Simulation summary

Formula; Symmetry; System; Method; Remark; Result
amorphous InGaZnO4 of low density (4.75 g/cm³); -; "O atom (bonded to 1 In and 3 Zn; 3.47 Å from the defect) at interstitial H (charge +1; as a hydroxyl; nearest metals Ga at 2.5 Å, In at 2.8 Å, In at 2.9 Å, In at 3.0 Å and In at 3.0 Å)"; LAK on r2SCAN geometries; "such values missed their lab check; a learned potential made the glass; includes a lasting rearrangement of the glass"; nuclear quadrupole coupling constant C_Q of ¹⁷O -1.08 MHz
reaction Cu(dmap)* + O* → Cu(CH3N(CH3)CH2C(CH3)O)* + OH* on Cu(111); -; dmap: 1-dimethylamino-2-propoxide; r2SCAN+rVV10//rev-vdW-DF2; this method puts whole depositions too far uphill; ΔEr (each adsorbed species calculated separately) -0.04 eV
free pair of neutral vanadium and gold atoms; -; μ < 0 if Au is δ−, lowest-energy electronic solution found; scalar-relativistic r2SCAN; -; "dipole moment at a separation of 0.7 Å -3.05 D; dipole moment at a separation of 0.8 Å -2.73 D; dipole moment at a separation of 0.9 Å -2.80 D; dipole moment at a separation of 1 Å -3.06 D; dipole moment at a separation of 1.1 Å -3.34 D; dipole moment at a separation of 1.2 Å -3.56 D"
breaking of the germanium–germanium bond in Ge(GeH3)(OH)2-GeH3 (a molecular model of germanium) by the OH⁻ anion with the N(CH3)4⁺ cation in water; -; 3 extra explicit H2O, [preassociated etchant] = 1 M, associative mechanism; PBE0-D3(BJ)/SMD//B3LYP-D4; "this method missed its lab check; the change with temperature is unreliable; ωB97M-V's barriers for Ge and SiGe are far above those from measured etch rates"; log10 of the per-bond transition state theory rate in s⁻¹ at 80 °C with 1 M preformed etchant complex 2.2
clean Ru(0001); -; "reaction RuO4 → RuO3* + O* at a full inhibitor layer of acetylacetone (enol) (bound by Hacac → C5H7O2* + ½ H2; 2.5 per nm²), less one molecule per cell,, 1.57 nm² supercell, gas pressure 10 Pa"; transition-state theory on optB88-vdW//r2SCAN+rVV10; "not checked against measurements; other bonds change too; with estimated vibrations"; common logarithm of the rate coefficient for the reverse process (per second) at 250 °C 2.8
gaseous Ru(CNMe); -; name: (methyl isocyanide)ruthenium; ωB97M-V//ωB97X-D3(BJ); "not checked against measurements; unsure, as CCSD(T) disagrees"; EA_ad 0.65 eV
CH3NH2 adsorbed on Si-terminated NiSi2(111); -; -; RPBE//rev-vdW-DF2; the same calculation in rev-vdW-DF2 missed its lab check on binding energies; "adsorption free energy in the harmonic approximation at 200 °C and 10 Pa 0.76 eV; adsorption free energy in the harmonic approximation at 300 °C and 10 Pa 1.00 eV; adsorption free energy in the harmonic approximation at 400 °C and 10 Pa 1.24 eV"
reaction Rh(acac)* + O* → Rh(CH3C(O)CHC(CH2)O)* + OH* on Rh(111); -; acac: acetylacetonate; harmonic transition-state theory on rev-vdW-DF2; "this method missed its lab check on barriers; the barrier may be too low, as DFT didn't follow the whole path"; "log10 of the forward rate constant in s⁻¹ at 200 °C, per site at unit coverages 1.9; log10 of the forward rate constant in s⁻¹ at 300 °C, per site at unit coverages 3.6; log10 of the forward rate constant in s⁻¹ at 400 °C, per site at unit coverages 4.9; log10 kb (s⁻¹ per site, unit coverages) at 300 °C 1.8"
AlRe2; #139; antisite mixing between the sublattices, degree of long-range order η = -0.01, 1 for perfect order, 0 for a random alloy; DFT-PBEsol; a cell changed shape, which a film might not allow; "minimum Al–Al nearest-neighbor distance 2.55 Å; d_min(Al–Re) 2.48 Å; minimum Re–Re nearest-neighbor distance 2.50 Å"
a-Si:H with C_H = 10 at.% (simulation cell: H12Si108); -; reaction Si-H + HF → Si-F + H2 of one molecule with one Si-H bond, at one representative 1.5 Å bond, attacked Si with bond lengths Si–H 1.50 Å and Si–Si 2.30, 2.30 and 2.36 Å, leaving H bonded to 1 Si; r2SCAN+rVV10; "this method missed its lab check on reaction energies; a learned potential made the glass; some cells of the glass have a lower form"; "reaction free energy (25 °C, 1 bar of each gas, by-product in the gas phase) -1.03 eV; reaction free energy (400 °C, 1 bar of each gas, by-product in the gas phase) -0.96 eV; reaction free energy (900 °C, 1 bar of each gas, by-product in the gas phase) -0.89 eV"
gaseous Mo(C4H6)(CO)2⁺; -; doublet, cation of: (butadiene)dicarbonylmolybdenum; B2GP-PLYP-D3(BJ)//ωB97X-D3(BJ); a ground state's spin is unsure; ΔE_elec (quartet − doublet) 0.34 eV
monoclinic HfO2; #14; Ag interstitial defect (Ag_{i}), μ_tot(q = +3) = 0 μB, μ_tot(q = +2) = 1 μB; DFT (r2SCAN); -; "generalised configuration coordinate offset ΔQ between the +3 and +2 charge states 2.02 amu^½ Å; maximum displacement of any atom between the q = +3 and q = +2 geometries 0.12 Å"
cyclo[CH(SiI3)CHCHCHCH]* on Si-terminated C54-TiSi2(111); -; -; rev-vdW-DF2; -; "shortest adsorbate-to-substrate C–Si bond distance 1.98 Å; largest I-Si bond length inside the adsorbate 2.48 Å; internal Si-C bond length of the adsorbate 1.91 Å; d_max(C-C) within the adsorbate 1.55 Å"
reaction MoO(acac)2(OH)* + H* → MoO(acac)2* + H2O* on Mo(321); -; acac: acetylacetonate; r2SCAN+rVV10//rev-vdW-DF2; this method puts whole depositions too far uphill; ΔEr (each adsorbed species calculated separately) 0.85 eV
clean β-Ga2O3(010); -; reaction Ga* + TiF4(g) → [1 Ti in Ga's place, with 1 F adsorbed]* + GaF3(g) at a top Ga atom (originally bonded to 3 O), surface area of 1.37 nm² per cell; r2SCAN+rVV10; "not checked against measurements; the surface is metastable, as it has a lower form"; calculated reaction energy of the conversion reaction 0.06 eV
α-cristobalite SiO2(101) with 4.9 NH2 per nm²; -; "band of the N-C stretch of CH3 bonded to N (mixed with the N-C stretch of CH2 bonded to C and N; skeletal bend at Hf bonded to five N; the higher in wavenumber of 2 such; one mode per cell) at the reacting site after the step N-H* + Hf(NEtMe)4 → N-Hf(NEtMe)3* + HNEtMe, 1.6 nm² cell"; DFT-PBEsol; "one of several forms of this termination; the product may have lower forms"; average bond length for the stretching mode 1.453 Å
monoclinic O2Zr; #14; H–F defect pair (H_{i}–F_{O}), charge +1, spin 1/2, on the O site with 3 Zr at a mean 2.09 Å, about C1 symmetry, nucleus: H with 1 O at 0.97 Å and 1 Zr at 2.48 Å, part of the defect, 2.58 Å from the atom with the most spin; hybrid DFT (HSE06); this charge is never the stable one; "isotropic ¹H HFCC a_iso 26.0 MHz; ¹H anisotropic hyperfine constant b (A∥ = a + 2b) 2.32 MHz; Voronoi spin population of the atom 0.014 electrons; s contribution to the site's PAW-sphere spin magnetisation 0.006 electrons"
a-Al2O3 with an OH site density of 7.2 sites/nm²; -; "reaction C6H6O3P* + H* → C6H6 + HO3P* at a full inhibitor layer of phenylphosphonic acid (bound by PhPO3H2 + OH* → PC6H6O3* + H2O; 3.6 per nm²), A = 1.11 nm² per cell"; transition-state theory on ωB97M-V//r2SCAN+rVV10; "r2SCAN+rVV10 missed its lab check on layers' densities and losses; one patch of a glass that a learned potential made; the slab has a lower form"; "activation energy from the local Arrhenius slope for gaseous product desorption at 250 °C 0.49 eV; log10 of the desorption rate constant of the gaseous product in s⁻¹ at 250 °C 10.2"
4H-CSi; -; vacancy–P defect pair (V_{Si}–P_{Si}), 4H polytype, charge -2, spin 1/2, on the hexagonal site of Si and the quasi-cubic site of Si, about C1 symmetry, nucleus: Si with 4 C at 1.83 to 1.91 Å, 1.83 Å from the atom with the most spin, the lower in isotropic coupling's size of 2 such; hybrid DFT (HSE06); the isotropic part lacks core polarization; "²⁹Si isotropic hf coupling (Axx + Ayy + Azz)/3 30.8 MHz; ²⁹Si anisotropic hyperfine parameter b (with A∥ = a + 2b) 0.66 MHz"
O/Pd(100) penetration TS; -; O coverage 1.6 atoms/nm², between the most stable surface site and the most stable subsurface site up to 2.15 Å deep; rev-vdW-DF2; -; "z(O) − z(top atoms of clean surface) -0.21 Å; shortest d(O–Pd) 1.96 Å; Bader charge on O -0.74 e"
β-Si3N4(0001) with 6.0 OH and 6.0 NH per nm²; -; reaction Ru(acac)2(CO)2 → Ru(acac)2(CO)* + CO (Ru(acac)2(CO)2 = bis(acetylacetonato)dicarbonylruthenium), 1.50 nm² cell; HSE06-D3(BJ)//r2SCAN+rVV10; "not checked against measurements; the slab has a lower form"; "reaction energy with the products still adsorbed, referenced to the separated reactants 0.10 eV; reaction energy to the fully separated products, referenced to the separated reactants 0.31 eV; product desorption energy 0.21 eV"
Si(100)-(2×1), with one F on each dimer atom; -; one impact of a neutral 15 eV Ar atom, incident along the normal, aimed at a point 0.1 Å from the highest atom, which is F, on a line that passes 0.11 Å from F 1.5 Å above the top and 0.60 Å from Si at the top, slab at 0 K, at the moment of the greatest force on the projectile; r2SCAN+rVV10 on r2SCAN geometries; "not checked against measurements; one trajectory, not a mean"; P.E. w.r.t. the resting slab and a non-interacting projectile 6.50 eV
Al; Fm-3m; Cu-Ti pair (Cu on Al's site and Ti on Al's site), 108-site supercell, 4.03 Å apart, on lattice sites 3.99 Å apart, sharing 4 host neighbours; DFT (r2SCAN); "this method missed its lab check on indium's pairs in Cu and Ag; may not be converged with the k-mesh"; pair binding energy (positive when binding is favorable) 0.005 eV
aqueous Si–O cleavage reaction between NH2OH (reacting at its O site) and Si(OH)F2-OSiH3 (a molecular model of SiO2); -; 1 M etchant, 3 more waters treated explicitly, associative channel, distinct from the lowest-lying path found; ωB97M-V/SMD//B3LYP-D4; this method missed its lab check; ΔG‡ at 25 °C (maximum rise in G from the reactants or any prior minimum) 72.0 kJ/mol
ion-pair production in the gas phase (e + IrOCl → IrO⁺ + Cl⁻ + e); -; -; PBE0-D3(BJ)//ωB97X-D3(BJ); not checked against measurements; 0 K thermochemical threshold energy 9.75 eV
anatase TiO2; I41/amd; interstitial H, charge +1, atom: Ti with 6 O at 1.90 to 2.18 Å, 2.6 Å from the defect; HSE06 ΔSCF on r2SCAN geometries; such values missed their lab check, which had only other elements; change in titanium 2p binding energy from its perfect-crystal value 0.16 eV
MnP-type NiSi; Pnma; interstitial N, in the lowest form on its migration path; DFT-PBEsol; "a rival form or path lies close; not checked against measurements"; "lowest principal value of the force dipole tensor (positive when it dilates the crystal) 7.7 eV; intermediate eigenvalue of the elastic dipole tensor (positive for lattice expansion) 8.7 eV; largest principal value of the elastic dipole tensor (positive for lattice expansion) 15.0 eV"
oxygen vacancy in amorphous In–Ga–O (In:Ga = 1:2); -; site-averaged value; HISS; "a learned potential made the glass; not checked against measurements; some of its traps are shallow in r2SCAN, and may ionise in a larger cell"; "(+2/0) defect level below the bottom of the conduction band 0.40 eV; thermodynamic transition level ε(+2/0) measured downwards from the CBM, after any downhill hop in each charge state 0.23 eV; +2/0 transition level below the conduction band, with both charges kept at one site 0.58 eV"
gas-phase reaction WF6 + Si(O)(OSiH3)2 → W(OSiF(OSiH3)2)F5; -; "second reactant: a molecular model of a silanone, which is an Si=O; surface modeled: silica"; PBE0-D3(BJ)//ωB97X-D3(BJ); not checked against measurements; ΔH_rxn at 298 K -346.3 kJ/mol
non-crystalline SiO2 on the (010) plane of beta-phase Ga2O3; -; "Ga atom (bonded to 6 O at 1.93 to 2.18 Å; 5.4 Å into the β-Ga2O3 from the interface) in a stack"; hybrid DFT (HSE06); one small model of the interface; ground-state IAO charge of Ga 1.13 e
Ruddlesden-Popper Sr4Ti3O10; -; (001) film at +3% biaxial strain, space group Aea2; DFT (LDA); "not checked against measurements; the Ruddlesden-Popper cell can't hold tilts that may lower it"; "energy of the strained cell relative to the stress-free cell 290.8 meV per formula unit; in-plane stress (σxx + σyy)/2 (tensile positive) 6.4 GPa"
gaseous CHFI2; -; name: fluorodiiodomethane; ωB97M-V//ωB97X-D3(BJ); -; "iodine 5p content of the orbital containing the added electron in the relaxed negative ion 64 %; carbon 2p content of the orbital containing the added electron in the relaxed negative ion 20 %; carbon 2s content of the orbital containing the added electron in the relaxed negative ion 10 %; RMS orbital radius of the additional electron in the relaxed negative ion 2.3 Å"